crystal; system; theory; remark; initial-state contribution to the O 1s binding energy shift from the average over O atoms in the defect-free film [eV]; initial-state ΔBE(O 1s) vs. the same atom without the defect [eV]
amorphous In-Ga oxide (In:Ga = 1:2); "O atom (bonded to 1 In and 3 Ga; 2.82 Å from the defect) at interstitial H (charge -1; as a hydroxyl; nearest metals In at 2.5 Å, In at 2.5 Å, In at 2.5 Å, Ga at 2.9 Å and Ga at 3.1 Å)"; r2SCAN; "not checked against measurements; a learned potential made the glass; metals trap two of the electrons, and in HSE06 such forms are almost never as stable as charge +1; includes a lasting rearrangement of the glass; without the cell's charged background, about 0.2 eV higher per unit of positive charge; with the core hole its sign may differ"; 0.15; 0.04
amorphous In-Ga-Zn oxide (In:Ga:Zn = 4:1:1); "O atom (bonded to 1 In, 1 Ga and 1 Zn; 2.60 Å from the defect) at interstitial H (charge -1; as H on metal; nearest metals In at 1.8 Å, Zn at 2.0 Å, In at 2.6 Å, Ga at 3.0 Å and Ga at 3.2 Å)"; r2SCAN; "not checked against measurements; a learned potential made the glass; usually not the lowest form at this charge; without the cell's charged background, about 0.2 eV higher per unit of positive charge; with the core hole its sign may differ"; 0.04; -0.06
amorphous In-Ga-Zn oxide (In:Ga:Zn = 3:2:1); "O atom (bonded to 2 In and 1 Ga; 2.86 Å from the defect) at an O vacancy holding one H (charge +1; as H on metal; the missing O was bonded to 4 In; nearest metals In at 2.0 Å, In at 2.2 Å, In at 2.2 Å, In at 2.3 Å and Ga at 3.3 Å)"; r2SCAN; "not checked against measurements; a learned potential made the glass; without the cell's charged background, about 0.2 eV higher per unit of positive charge; with the core hole its sign may differ"; -0.45; 0.08
amorphous-phase Ga₂O₃; "O atom (bonded to 3 Ga; 2.56 Å from the defect) at an O vacancy (charge +2; the missing O was bonded to 3 Ga; nearest metals Ga at 2.4 Å, Ga at 2.7 Å, Ga at 2.8 Å, Ga at 3.0 Å and Ga at 3.0 Å)"; r2SCAN; "not checked against measurements; a learned potential made the glass; without the cell's charged background, about 0.2 eV higher per unit of positive charge; with the core hole its sign may differ"; -0.19; 0.29